First-principles data

1. Mn diffusion along the Σ27 (115)[1-10] symmetric tilt grain boundary in fcc Cu: PBEsol (remark: the same calculation in r2SCAN missed its lab check; may depend on the cell's width) Mn interstitial(cy) migration barrier along [55-2] 1.02 eV